crystal  case  method  remark  adsorption energy penalty vs. the clean surface (positive = weaker binding) [eV]
H2 adsorbed on Mo(110) precovered with 2.7 N(CH3)2 per nm²  1.12 nm² cell  r²SCAN+rVV10//rev-vdW-DF2  the same calculation in rev-vdW-DF2 missed its lab check on clean surfaces; an adsorbed state may be short-lived; it may split as it lands  -0.01
atomic H adsorbed on Ru(0001) precovered with 1.9 chd per nm²  1.59 nm² cell, chd: 1,3-cyclohexadiene  r²SCAN+rVV10//rev-vdW-DF2  the same calculation in rev-vdW-DF2 missed its lab check on clean surfaces; the clean surface's cell may differ in width  0.03